Calculated properties

Calculations on PrRuGe (P4/nmm) with r2SCAN yield a room-temperature resistivity of 61.0 μΩ·cm.

Calculations on YRhSn (P-62m) with PBEsol+SOC yield a room-temperature resistivity of 64.0 μΩ·cm.

Calculations on AuCrTe4 (P2/m) with PBEsol yield a room-temperature resistivity of 100.0 μΩ·cm.

Calculations on CaPd5 (P6/mmm) with r2SCAN yield a room-temperature resistivity of 20.0 μΩ·cm.

With r2SCAN, we obtain for ScRhGa5 (P4/mmm) a room-temperature resistivity of 17.0 μΩ·cm.

Calculations on NiPdAs (P-62m) with r2SCAN yield a room-temperature resistivity of 39.0 μΩ·cm.

Calculations on LaIr3B2 (P6/mmm) with r2SCAN yield a room-temperature resistivity of 51.0 μΩ·cm.

With r2SCAN, we obtain for TbIr3B2 (P6/mmm) a room-temperature resistivity of 47.0 μΩ·cm.

Calculations on Ti3SnC2 MAX phase with r2SCAN yield a room-temperature resistivity of 15.0 μΩ·cm.

With PBEsol+SOC, we obtain for BaPtGe3 (I4mm) a room-temperature resistivity of 21.0 μΩ·cm.

With r2SCAN, we obtain for DyPd2Ge2 (I4/mmm) a room-temperature resistivity of 21.0 μΩ·cm.

With r2SCAN, we obtain for TaTe3 (Cmcm) a room-temperature resistivity of 60.0 μΩ·cm.

Calculations on Nb5N6 (P63/mcm) with r2SCAN yield a room-temperature resistivity of 150.0 μΩ·cm.

With PBEsol, we obtain for Ca2Ni7P4 (Pmn21) a room-temperature resistivity of 87.0 μΩ·cm.

Calculations on C36 NbZn2 with r2SCAN yield a room-temperature resistivity of 36.0 μΩ·cm.

With r2SCAN, we obtain for ZrCuSiP (P4/nmm) a room-temperature resistivity of 16.0 μΩ·cm.